- the aqueous equilibrium [Si(C2H4NO2)2(OH)2] + H2O ⇌ [Si(C2H4NO2)2(OH)3]⁻ + H⁺, ligand, in any protonation state: glycinate: ωB97M-V/SMD//B3LYP-D4 with 12 explicit outer waters plus a DLPNO-CCSD(T) correction found without them (remark: the same calculation in ωB97M-V/SMD missed its lab check; the method's mean absolute error on like measurements is 1.9 log units) acid ionization constant (pK_a) at 25 °C 14.8
- TiCl₄ adsorbed on the clean Ni(100) surface, coverage 1.04 × 10¹⁴ cm⁻², molecular state: r2SCAN+rVV10 (remark: this method missed its lab check) adsorption energy E_ads (negative = exothermic) -3.58 eV
- dehydrated amorphous SiO₂ with strained, exposed Si sites and 1.4 free OH/nm², surface Si atom (bonded to 3 O, and to O of the adsorbate; 3.1 Å below the adsorbate-free surface's top heavy atom) beside reacted MeCHO (inserted into a surface Si-O bond), surface coverage 0.69 nm⁻²: PBEsol ΔSCF on r2SCAN+rVV10 geometries (remark: its lab check passed, but had no case like this; one small patch, and a learned potential made the glass; the surface is metastable, as it has a lower form; other products may be lower) EB(Si 2p3/2) (adsorbate-free surface E_vac = 0, calibrated to one experimental line) 108.47 eV, Si 2p3/2 relative binding energy (substrate line set to zero) -0.10 eV
- α-tin monoxide, Sb_{Sn} defect: DD-RSH-CAM (remark: a further charge may be stable; this method missed its lab check) highest stable charge state 1 e, lowest charge state that is stable 0.00 e
- Si₄₆N₃₂C₂₆H₂₈ model of a-SiCN:H at 21 at% H, reaction Si-N + HF → Si-F + H-N of one molecule with one Si-N bond, at one 1.81 Å bond picked for a low transition state, with the attacked Si bonded to 2 N and 2 C, and the leaving N to 3 Si at angles of 95° and 130° to the bond, in the product: r2SCAN+rVV10 (remark: the glass is a bond-switching model) q_Bader(attacked Si) 2.96 e, atoms-in-molecules (AIM) net charge of the leaving nitrogen -2.03 e, partial charge (Bader) on the molecule's F -0.88 e, Bader charge of the transferred hydrogen 0.48 e
- bixbyite indium oxide (Ia3̄, #206), Asᵢ defect, charge state +3, free-carrier scattering neglected, defect concentration 1 × 10²⁰ cm⁻³: r2SCAN + T-matrix and Boltzmann transport (remark: this method missed its lab check on dopants that give free carriers; the defect's scattering is probably a little low; rough, as an atom is too loosely held to be harmonic) average rate of phonon scattering by defects at 0.5 THz 12 ns⁻¹, average rate of phonon scattering by defects at 1 THz 410 ns⁻¹, average rate of phonon scattering by defects at 1.5 THz 110 ns⁻¹, average rate of phonon scattering by defects at 2 THz 130 ns⁻¹, average rate of phonon scattering by defects at 3 THz 150 ns⁻¹, average rate of phonon scattering by defects at 4 THz 140 ns⁻¹
- [TiF₄(H₂O)₂]⁰(aq), octahedral, S = 0: B3LYP-D4/C-PCM with 12 explicit outer waters mean bond length ⟨Ti–F⟩ 1.825 Å, average titanium–water bond length 2.124 Å, number of solute–H···OH₂ hydrogen bonds to the outer waters 4, number of hydrogen bonds accepted from outer-sphere water molecules 1
- a free-standing (101) film of 4 cation layers cut from polar orthorhombic (Pca21) Hf0.5Zr0.5O2, polar axis c, Hf and Zr in alternate planes, bare: r2SCAN+rVV10 (remark: the same calculation in HSE06 missed its lab check; the k-mesh can miss a band edge) bulk-referenced ionization potential of the positively polarized surface 5.92 eV, IE from the bulk valence band edge (P⁻ face) 6.86 eV